{"compound": "Cl diffusion along the coincidence interface of Cu(111) with Ta-terminated rock-salt TaN(111)", "system": "matched at 13:9 surface cells, rotated by 13.9°, TaN strained by -2.3% and -2.3%", "method": "RPBE", "remark": "the same calculation in r2SCAN missed its lab check; an idealized interface", "Em of the substitutional Cl–Cu vacancy pair along [-101] [eV]": 1.40, "Em of the substitutional Cl–Cu vacancy pair along [1-21] [eV]": 1.40}
{"compound": "grain-boundary diffusion of Cl along the Σ11 (113)[1-10] symmetric tilt boundary of fcc Cu", "method": "GGA-PBEsol", "remark": "the same calculation in r2SCAN missed its lab check", "Em of the substitutional Cl–Cu vacancy pair along [1-10] [eV]": 0.97, "Em of the substitutional Cl–Cu vacancy pair along [33-2] [eV]": 1.27, "barrier to chlorine migration by an interstitial or interstitialcy mechanism along [1-10] [eV]": 0.55, "barrier to chlorine migration by an interstitial or interstitialcy mechanism along [33-2] [eV]": 1.11}